Computed values

Crystal  System  Theory  Remark  Thermochemical onset at 0 K [eV]
gas-phase dissociative electron attachment e⁻ + GaCl2(hmds) → GaCl(hmds) + Cl⁻  hmds: bis(trimethylsilyl)amido  r²SCAN-D4//ωB97X-D3(BJ)  not checked against measurements  0.69
the gas-phase dissociative electron attachment e⁻ + Cr(C2Me2)(CO)4 → Cr(C2Me2)(CO)3⁻ + CO  C2Me2: 2-butyne  ωB97M-V//ωB97X-D3(BJ)  not checked against measurements; the double hybrid and the other functionals disagree  -0.09